DFT results

At the vdW-DF-C09 level, an atomically thin sheet of rhombohedral Sr2SeBr2 (No. 166) (1 layer) shows an E_vac − E_VBM of 6.88 eV. At the DFT-LDA level, hexagonal MgPbSSe(11-20) (No. 187) (8.0 Å film) shows an E_vac − E_VBM of 5.32 eV. At the r²SCAN+D3(BJ) level, an atomically thin sheet of monoclinic InGaSe3 (No. 11) (2 layers) shows an E_vac − E_VBM of 6.24 eV. At the r²SCAN+D3(BJ) level, a sheet of PtSSe (Cm) (2 layers) (remark: doubtful) shows an E_vac − E_VBM of 5.41 eV. According to r2SCAN meta-GGA, the (11-20) surface of LiBaInCl6 (P312) (13.1 Å film) has an E_vac − E_VBM of 7.50 eV. At the GGA-PBEsol level, orthorhombic CdHg2S3(100) (No. 44) (8.3 Å film) shows an E_vac − E_VBM of 5.69 eV. According to r2SCAN meta-GGA, orthorhombic La2OSe2(100) (No. 36) (8.3 Å film) has an E_vac − E_VBM of 4.68 eV. At the rev-vdW-DF2 level, the (001) surface of LiTlHgTe2 (C2/m) (9.1 Å film) shows an E_vac − E_VBM of 4.81 eV. At the r2SCAN meta-GGA level, monoclinic RbInP(010) (No. 12) (6.2 Å film) shows an E_vac − E_VBM of 2.89 eV. According to GGA-PBEsol, trigonal Li6NCl3(11-20) (No. 164) (3.6 Å film) has an E_vac − E_VBM of 3.12 eV. According to GAM, orthorhombic Cu2GeS2Se(010) (No. 44) (22.4 Å film) has an E_vac − E_VBM of 4.64 eV. According to HSEsol, orthorhombic Pb2SnS3(010) (No. 59) (12.4 Å film) has an E_vac − E_VBM of 4.26 eV. At the r2SCAN meta-GGA level, hexagonal CsScS2(11-20) (No. 194) (5.7 Å film) shows an E_vac − E_VBM of 4.01 eV. According to r2SCAN meta-GGA, orthorhombic HgZn2S3(010) (No. 43) (17.6 Å film) has an E_vac − E_VBM of 6.13 eV. According to HISS, monoclinic CdHg2Se3(010) (No. 9) (13.0 Å film) has an E_vac − E_VBM of 6.13 eV. According to LDA+U+SOC, hexagonal PuCl3(0001) (No. 176) (6.2 Å film) has an E_vac − E_VBM of 6.06 eV.